First-principles data

## amorphous form of InGaZnO4, Zn atom (bonded to 5 O; 2.01 Å from the defect) at an O vacancy (charge +2; the missing O was bonded to 2 In and 2 Zn; nearest metals Zn at 2.0 Å, In at 2.2 Å, In at 2.5 Å, Zn at 2.6 Å and Ga at 3.1 Å)
r2SCAN results
remark: such values missed their lab check; a learned potential made the glass; includes a lasting rearrangement of the glass; the sign means little, as η is near 1
C_Q(⁶⁷Zn): 21.1 MHz
EFG asymmetry parameter η: 0.99

## amorphous In-Zn oxide (In:Zn = 1:1), Zn atom (with a share of the trapped electrons; neighbours O at 1.90, 1.94 and 1.97 Å; nearest metal Zn at 3.04 Å; 2.55 Å from the defect) at an O vacancy (charge 0; the missing O was bonded to 3 In and 1 Zn; nearest metals In at 2.0 Å, In at 2.4 Å, Zn at 2.6 Å, In at 2.8 Å and Zn at 3.4 Å)
LAK on r2SCAN geometries results
remark: such values missed their lab check; a learned potential made the glass
C_Q(⁶⁷Zn): 45.6 MHz
EFG asymmetry parameter η: 0.33

## amorphous InZnO_x (In/Zn = 1/3), Zn atom (bonded to 4 O; 3.27 Å from the defect) at interstitial H (charge +1; as a hydroxyl; nearest metals Zn at 2.3 Å, In at 2.5 Å, Zn at 2.7 Å, Zn at 2.7 Å and Zn at 2.8 Å)
LAK on r2SCAN geometries results
remark: such values missed their lab check; a learned potential made the glass; includes a lasting rearrangement of the glass
C_Q(⁶⁷Zn): 27.3 MHz

## amorphous In-Ga-Zn-O (In:Ga:Zn = 3:1:2), Zn atom (bonded to 5 O; 3.50 Å from the defect) at an O vacancy holding one H (charge -1; as H on metal; the missing O was bonded to 2 In and 1 Ga; nearest metals In at 2.0 Å, In at 2.3 Å, Ga at 2.4 Å, Ga at 3.0 Å and Zn at 3.5 Å)
r2SCAN results
remark: such values missed their lab check; a learned potential made the glass; metals trap two of the electrons, and in HSE06 such forms are almost never as stable as charge +1
C_Q(⁶⁷Zn): 18.1 MHz
EFG asymmetry parameter η: 0.54

## amorphous In-Ga-Zn-O (In:Ga:Zn = 1:1:4), Zn atom (bonded to 4 O; to 5 O without the defect; 2.39 Å from the defect) at an O vacancy (charge +2; the missing O was bonded to 1 Ga and 3 Zn; nearest metals Zn at 2.2 Å, Zn at 2.4 Å, Ga at 2.4 Å, Zn at 2.6 Å and Ga at 3.1 Å)
HSE06 on r2SCAN geometries results
remark: such values missed their lab check; a learned potential made the glass
C_Q(⁶⁷Zn): 34.9 MHz

## amorphous In-Ga-Zn oxide (In:Ga:Zn = 2:1:1), Zn atom (bonded to 5 O at 1.96 to 2.48 Å), defect-free, quenched sample 1
r2SCAN with semicore states results
remark: such values missed their lab check; a learned potential made the glass
C_Q(⁶⁷Zn): -11.5 MHz

## amorphous In-Ga-Zn-O (In:Ga:Zn = 4:2:3), Zn atom (bonded to 4 O; 3.52 Å from the defect) at an O vacancy holding two H (charge +2; as one H on metal and a hydroxyl; the missing O was bonded to 1 In, 1 Ga and 2 Zn; nearest metals Ga at 1.8 Å, Zn at 2.1 Å, In at 2.5 Å, Zn at 2.9 Å and Zn at 3.5 Å)
HSE06 on r2SCAN geometries results
remark: such values missed their lab check; a learned potential made the glass
C_Q(⁶⁷Zn): 4.5 MHz

## amorphous In-Ga-Zn-O (In:Ga:Zn = 1:3:6), Zn atom (bonded to 4 O; 3.79 Å from the defect) at an O vacancy holding one H (charge +1; as H on metal; the missing O was bonded to 1 In, 2 Ga and 1 Zn; nearest metals Ga at 1.8 Å, Zn at 1.9 Å, In at 2.6 Å, Ga at 2.9 Å and Ga at 3.3 Å)
HSE06 on r2SCAN geometries results
remark: such values missed their lab check; a learned potential made the glass; includes a lasting rearrangement of the glass
C_Q(⁶⁷Zn): 19.5 MHz

## amorphous In-Ga-Zn-O (In:Ga:Zn = 2:1:2), Zn atom (bonded to 4 O at 1.91 to 2.07 Å), quenched sample no. 2, free of defects
LAK on r2SCAN geometries results
remark: such values missed their lab check; a learned potential made the glass; the sign means little, as η is near 1
C_Q(⁶⁷Zn): 18.9 MHz

## amorphous In-Ga-Zn-O (In:Ga:Zn = 1:1:2), Zn atom (bonded to 4 O; 2.41 Å from the defect) at an O vacancy (charge 0; the missing O was bonded to 2 Ga and 1 Zn; nearest metals Ga at 1.6 Å, Ga at 1.6 Å, Zn at 2.4 Å, Zn at 3.2 Å and Zn at 3.6 Å)
r2SCAN results
remark: such values missed their lab check; a learned potential made the glass
C_Q(⁶⁷Zn): 35.2 MHz
EFG asymmetry parameter η: 0.13

## amorphous In-Ga-Zn-O (In:Ga:Zn = 4:1:1), Zn atom (neighbours O at 2.03, 2.06, 2.11 and 2.12 Å; H at 1.77 Å; nearest metal In at 2.99 Å; 1.77 Å from the defect) at interstitial H (charge -1; as H on metal; nearest metals Zn at 1.8 Å, In at 1.8 Å, In at 2.8 Å, Ga at 2.9 Å and In at 3.0 Å)
HSE06 on r2SCAN geometries results
remark: such values missed their lab check; a learned potential made the glass; usually not the lowest form at this charge
C_Q(⁶⁷Zn): 18.1 MHz
EFG asymmetry parameter η: 0.48

## amorphous In-Ga-Zn oxide (In:Ga:Zn = 5:1:6), Zn atom (bonded to 4 O at 1.94 to 2.14 Å), defect-free, quenched sample 3
r2SCAN results
remark: such values missed their lab check; a learned potential made the glass
C_Q(⁶⁷Zn): -24.8 MHz
EFG asymmetry parameter η: 0.74

## amorphous InZnO_x (In/Zn = 2/1), Zn atom (bonded to 4 O; to 5 O without the defect; 3.92 Å from the defect) at interstitial H (charge -1; as a hydroxyl; nearest metals In at 2.5 Å, In at 2.8 Å, In at 2.8 Å, In at 3.1 Å and In at 3.4 Å)
r2SCAN results
remark: such values missed their lab check; a learned potential made the glass; metals trap two of the electrons, and in HSE06 such forms are almost never as stable as charge +1; includes a lasting rearrangement of the glass
C_Q(⁶⁷Zn): 26.2 MHz
EFG asymmetry parameter η: 0.48

## amorphous Ga-Zn oxide (Ga:Zn = 1:5), Zn atom (bonded to 4 O; 3.80 Å from the defect) at interstitial H (charge -1; as a hydroxyl; nearest metals Zn at 2.4 Å, Zn at 2.4 Å, Zn at 2.4 Å, Ga at 2.9 Å and Zn at 2.9 Å)
r2SCAN results
remark: such values missed their lab check; a learned potential made the glass; metals trap two of the electrons, and in HSE06 such forms are almost never as stable as charge +1
C_Q(⁶⁷Zn): 19.2 MHz
EFG asymmetry parameter η: 0.89

## amorphous Ga-Zn oxide (Ga:Zn = 1:1), Zn atom (bonded to 4 O at 1.89 to 2.11 Å), defect-free, quenched sample 2
LAK on r2SCAN geometries results
remark: such values missed their lab check; a learned potential made the glass
C_Q(⁶⁷Zn): 19.7 MHz

## amorphous In-Ga-Zn-O (In:Ga:Zn = 2:2:1), Zn atom (bonded to 4 O at 1.91 to 2.13 Å), quenched sample no. 5, free of defects
r2SCAN with semicore states results
remark: such values missed their lab check; a learned potential made the glass
C_Q(⁶⁷Zn): -21.8 MHz